TMS-functionalized α-cristobalite SiO2(101) with 2.4 O-TMS and 2.4 OH per nm², C atom (in C3H6O2; bonded to 2 H and 2 C) of reacted EtCOOH (turned into C4H9O2 (with CH3 from the slab, on Si)), surface coverage 0.61 nm⁻²
functional: HSE06 ΔSCF on r²SCAN+rVV10 geometries
remark: its lab check passed, but had no case like this; one of several forms of this termination; other products may be lower
C 1s binding energy (referenced to the vacuum level of the adsorbate-free surface, calibrated to one measured line): 289.44 eV